Sr2FeO2F2 (I4/mmm) by PET-OMat-S (machine-learned potential) -> lowest optical phonon at the zone centre (negative if imaginary) 116.6 cm⁻¹